gas-phase reaction CoH(CO)4 → CoH(CO)3 + CO by PBE0-D3(BJ) -> d_reactant(Co-C), leaving ligand 1.782 Å, sum of Wiberg-Mayer bond orders to the leaving ligand 0.69, compliance-based force constant of the bond that breaks 285 N/m, net charge on the dissociating ligand in the undissociated reactant from Bader analysis -0.10 e, electronic dissociation energy to frozen fragments 214 kJ mol⁻¹
gas-phase reaction Co(MeCp)(CO)2 → Co(MeCp)(CO) + CO by PBE0-D3(BJ) -> d_reactant(Co-C), leaving ligand 1.724 Å, sum of Wiberg-Mayer bond orders to the leaving ligand 0.96, compliance-based force constant of the bond that breaks 354 N/m, net charge on the dissociating ligand in the undissociated reactant from Bader analysis -0.19 e, electronic dissociation energy to frozen fragments 169 kJ mol⁻¹
gas-phase reaction Co(CO)2(NO)(thf) → Co(CO)(NO)(thf) + CO, thf: tetrahydrofuran by PBE0-D3(BJ) -> d_reactant(Co-C), leaving ligand 1.803 Å, sum of Wiberg-Mayer bond orders to the leaving ligand 0.76, compliance-based force constant of the bond that breaks 230 N/m, net charge on the dissociating ligand in the undissociated reactant from Bader analysis -0.21 e, electronic dissociation energy to frozen fragments 170 kJ mol⁻¹
gas-phase reaction CoMe(CO)4 → Co(CO)4 + Me by PBE0-D3(BJ) -> d_reactant(Co-C), leaving ligand 2.048 Å, sum of Wiberg-Mayer bond orders to the leaving ligand 0.56, compliance-based force constant of the bond that breaks 166 N/m, net charge on the dissociating ligand in the undissociated reactant from Bader analysis -0.15 e, electronic dissociation energy to frozen fragments 216 kJ mol⁻¹
gas-phase reaction CoCp(CO)(py) → CoCp(py) + CO, py: pyridine by PBE0-D3(BJ) (remark: a ground state's spin is unsure) -> d_reactant(Co-C), leaving ligand 1.787 Å, sum of Wiberg-Mayer bond orders to the leaving ligand 0.95, compliance-based force constant of the bond that breaks 258 N/m, net charge on the dissociating ligand in the undissociated reactant from Bader analysis -0.30 e, electronic dissociation energy to frozen fragments 173 kJ mol⁻¹
gas-phase reaction Co(CO)2(NO)(NMe3) → Co(CO)(NO)(NMe3) + CO by PBE0-D3(BJ) -> d_reactant(Co-C), leaving ligand 1.794 Å, sum of Wiberg-Mayer bond orders to the leaving ligand 0.77, compliance-based force constant of the bond that breaks 240 N/m, net charge on the dissociating ligand in the undissociated reactant from Bader analysis -0.22 e, electronic dissociation energy to frozen fragments 174 kJ mol⁻¹
gas-phase reaction Co(C2H4)(CO)2(NO) → Co(CO)2(NO) + C2H4 by PBE0-D3(BJ) -> d_reactant(Co-C), leaving ligand 2.135 Å, sum of Wiberg-Mayer bond orders to the leaving ligand 0.57, net charge on the dissociating ligand in the undissociated reactant from Bader analysis -0.03 e, electronic dissociation energy to frozen fragments 144 kJ mol⁻¹
the gas-phase reaction CoCp(CO)(SMe2) → CoCp(SMe2) + CO by PBE0-D3(BJ) (remark: a ground state's spin is unsure) -> d_reactant(Co-C), leaving ligand 1.703 Å, sum of Wiberg-Mayer bond orders to the leaving ligand 1.12, compliance-based force constant of the bond that breaks 374 N/m, net charge on the dissociating ligand in the undissociated reactant from Bader analysis -0.30 e, electronic dissociation energy to frozen fragments 161 kJ mol⁻¹
gas-phase reaction Co(CO)2(NO)(py) → Co(CO)(NO)(py) + CO, py: pyridine by PBE0-D3(BJ) -> d_reactant(Co-C), leaving ligand 1.798 Å, sum of Wiberg-Mayer bond orders to the leaving ligand 0.75, compliance-based force constant of the bond that breaks 234 N/m, net charge on the dissociating ligand in the undissociated reactant from Bader analysis -0.21 e, electronic dissociation energy to frozen fragments 168 kJ mol⁻¹